* tetragonal Mg₂Ir₅B₂As (P4/mbm, tetragonal): r²SCAN energy of formation -0.46 eV per atom
* triclinic CuFeF₅ (P1̄, triclinic): r²SCAN+U energy of formation -2.28 eV per atom